{"compound": "Hf2MnIr", "space_group": "Fm-3m", "system": "Co substituting for Ir, 1 in 8", "method": "HSE06 hybrid DFT", "density of states within about 0.4 eV of the Fermi level [states/eV per atom]": 0.203, "spin polarisation near the Fermi level [%]": 23.54, "net spin moment of the cell [μB]": 1.779, "largest spin moment on one atom [μB]": 1.784}